Within PBEsol, ZnZrHf (space group #107) is found to have a lattice parameter a of 3.223 Å, a lattice parameter c of 11.19 Å, a mass per unit volume of 9.577 g/cm3, an average nearest-neighbor distance of 2.872 Å and a shortest interatomic distance d_min of 2.858 Å.